DFT results

Calculations on the reactant complex of the gas-phase ligand exchange Pt(acac)2 + Al(CH3)2Cl → Pt(acac)Cl + Al(acac)(CH3)2 (singlet; acac: acetylacetonate) with ωB97X-D3(BJ) yield a Pt-O distance (bond that the reaction breaks) of 2.00 Å, a Pt-O Mayer bond order (bond that the reaction breaks) of 1.00, a Al-Cl distance (bond that the reaction breaks) of 2.18 Å, a Al-Cl Mayer bond order (bond that the reaction breaks) of 0.97, a Pt-Cl distance (bond that the reaction forms) of 4.71 Å and a Pt-Cl Mayer bond order (bond that the reaction forms) of 0.00.
With ωB97X-D3(BJ), we obtain for the reactant complex of the gas-phase protolysis Pt(acac)2 + (CH3)3CNH2 → Pt((CH3)3CNH)(acac) + Hacac (singlet; Hacac: acetylacetone (enol), acac: acetylacetonate) a Pt-O distance (bond that the reaction breaks) of 1.99 Å, a Pt-O Mayer bond order (bond that the reaction breaks) of 0.59, a H-N distance (bond that the reaction breaks) of 1.04 Å, a H-N Mayer bond order (bond that the reaction breaks) of 0.91, a Pt-N distance (bond that the reaction forms) of 2.04 Å and a Pt-N Mayer bond order (bond that the reaction forms) of 0.69.
Calculations on the transition state of the gas-phase protolysis Pt(acac)2 + (CH3)2NNH2 → Pt(CH3N(CH3)NH)(acac) + Hacac (singlet path; Hacac: acetylacetone (enol), acac: acetylacetonate) with ωB97X-D3(BJ) yield a Pt-O distance (breaking bond) of 2.03 Å, a Pt-O Mayer bond order (breaking bond) of 0.46, a H-N distance (breaking bond) of 2.09 Å, a H-N Mayer bond order (breaking bond) of 0.05, a Pt-N distance (forming bond) of 2.00 Å and a Pt-N Mayer bond order (forming bond) of 0.93.